Computed values

## Ti₃Al₇(110) in C2/m, monoclinic, 7.5 Å thick layer
HSE results
remark: doubtful: it includes the strain energy of another functional's geometry
surface formation energy: 1.85 J m-2

## Cu₂O₃(110) in Fdd2, orthorhombic, 7.5 Å thick layer
r²SCAN results
surface formation energy: 1.17 J m-2

## Ba3HfTi2O9 in P-3m1, Ga substituting for Ti, 1 in 6
SCAN+rVV10 results
remark: doubtful: it includes the strain energy of another functional's geometry
energy of substitution: 6.36 eV

## LuScTa₂O₈ in P2, monoclinic, molybdenum incorporated on the tantalum sublattice (Mo_Ta) (site 2 of 2), substituted fraction x = 1/4
r²SCAN results
net μ_spin per cell: 1 Bohr magnetons
largest on-site spin moment: 0.832 Bohr magnetons

## Ca₄PAsBr₂ in P2/m, monoclinic, neutral calcium monovacancy (V_Ca) (next to 1 As, 3 Br and 2 P), relative to the pure elements, supercell of 32 atoms
HSE results
remark: doubtful: it includes the strain energy of another functional's geometry
E_f: 4.79 eV

## KLi₂F₃(100) in I4/mmm, tetragonal, 9.4 Å thick layer
r²SCAN results
ionization energy: 7.48 eV

## BeNi₂Si in P4/mmm, tetragonal, neutral beryllium monovacancy (V_Be), 32 atoms per supercell
r²SCAN results
density of electronic states g(E) within roughly 0.4 eV on either side of the Fermi level: 0.451 states/eV per atom

## B₆C in R-3m, rhombohedral, gallium incorporated on the carbon sublattice (Ga_C), x_Ga = 25%
r²SCAN results
lattice parameter along the a axis: 5.582 Å
lattice parameter c: 12.29 Å
average nearest-neighbor distance at the 3-coordinate dopant site: 2.069 Å
volume change per atom: 2.042 %